Calculated properties

- AlB3N4 (P-6m2), at 6 GPa: r2SCAN+D3(BJ) lattice constant a 2.679 Å, lattice constant c 12.16 Å, density 2.536 g/cm³, mean distance to the nearest neighbour 1.547 Å, shortest distance from B to its first shell of neighbours 1.547 Å, longest distance from B to its first shell of neighbours 1.547 Å
- PtPdNi2Si4 (Pm), +0.75% uniaxial strain along [010]: PBEsol lattice constant a 5.334 Å, lattice constant b 3.443 Å, lattice constant c 5.776 Å, density 8.316 g/cm³, mean distance to the nearest neighbour 2.320 Å, shortest distance from Si to its first shell of neighbours 2.296 Å
- HfPtS4 (P2/m), +1.5% biaxial strain in the (100) plane: r2SCAN+D3(BJ) lattice constant a 5.702 Å, lattice constant b 3.643 Å, lattice constant c 6.016 Å, density 6.670 g/cm³, mean distance to the nearest neighbour 2.444 Å, shortest distance from Hf to its first shell of neighbours 2.538 Å
- Li2ScInO4 (I-4m2): PBEsol lattice constant a 4.244 Å, lattice constant c 9.300 Å, density 4.712 g/cm³, mean distance to the nearest neighbour 2.123 Å
- Na2Ni2CS (P4mm), +1% biaxial strain in the (001) plane: PBEsol lattice constant a 3.589 Å, lattice constant c 8.022 Å, density 3.334 g/cm³, mean distance to the nearest neighbour 2.293 Å, shortest distance from S to its first shell of neighbours 2.327 Å, longest distance from S to its first shell of neighbours 2.327 Å
- CaMgMn2Bi4 (Pmm2): PBEsol lattice constant a 4.428 Å, lattice constant b 4.434 Å, lattice constant c 10.15 Å, density 8.418 g/cm³, mean distance to the nearest neighbour 2.979 Å
- Sr2Pd4As2SbP (P4mm): r²SCAN lattice constant a 4.393 Å, lattice constant c 10.50 Å, density 7.400 g/cm³, mean distance to the nearest neighbour 2.678 Å, shortest distance from Sb to its first shell of neighbours 2.657 Å, longest distance from Sb to its first shell of neighbours 2.731 Å
- platinum(IV) sulfide (P-3m1), -1.5% uniaxial strain along [11-20]: PBE+D3(BJ) lattice constant a 3.577 Å, lattice constant c 4.715 Å, density 8.319 g/cm³, mean distance to the nearest neighbour 2.385 Å, shortest distance from S to its first shell of neighbours 2.385 Å, longest distance from S to its first shell of neighbours 2.395 Å; vs experimental value: unstrained PtS2 (CdI2 type, P-3m1): a = 3.537 Å; unstrained PtS2 (hexagonal, P-3m1): density 7.66 g/cm³ (powder)
- PbGeCO (P3m1): rev-vdW-DF2 lattice constant a 3.329 Å, lattice constant c 6.762 Å, density 7.875 g/cm³, mean distance to the nearest neighbour 2.064 Å
- ordered Hf0.75Zr0.25O2 (P-42m), -2% uniaxial strain along [001]: r²SCAN lattice constant a 5.079 Å, lattice constant c 5.105 Å, density 9.518 g/cm³, mean distance to the nearest neighbour 2.066 Å, mean transverse strain 0.228 %
- RbCuVN2 (P-4m2): PBEsol lattice constant a 3.515 Å, lattice constant c 6.405 Å, density 4.785 g/cm³, mean distance to the nearest neighbour 2.163 Å
- Cs4H4Se3SO16 (P1): PBEsol lattice constant a 5.978 Å, lattice constant b 8.302 Å, lattice constant c 10.04 Å, density 3.661 g/cm³, mean distance to the nearest neighbour 1.620 Å, shortest distance from S to its first shell of neighbours 1.450 Å
- YSc2GaN4 (C2/m): PBEsol lattice constant a 10.61 Å, lattice constant b 3.197 Å, lattice constant c 5.552 Å, density 5.429 g/cm³, mean distance to the nearest neighbour 2.214 Å, β of the conventional cell 98.55 °
- Zn2NCl (P3m1), +1% biaxial strain in the (0001) plane: PBE+D3(BJ) lattice constant a 3.478 Å, lattice constant c 6.435 Å, density 4.439 g/cm³, mean distance to the nearest neighbour 2.061 Å, shortest distance from Cl to its first shell of neighbours 2.451 Å, longest distance from Cl to its first shell of neighbours 2.451 Å
- HfTi2NiSi4 (Pm): PBEsol lattice constant a 4.960 Å, lattice constant b 3.815 Å, lattice constant c 6.218 Å, density 6.407 g/cm³, mean distance to the nearest neighbour 2.450 Å, β of the conventional cell 101.2 °
- ordered Sn0.5Si0.5O2 (P2_1/c), -2.4% biaxial strain in the (001) plane: r²SCAN lattice constant a 5.142 Å, lattice constant b 4.428 Å, lattice constant c 5.333 Å, density 6.157 g/cm³, mean distance to the nearest neighbour 1.799 Å, shortest distance from O to its first shell of neighbours 1.717 Å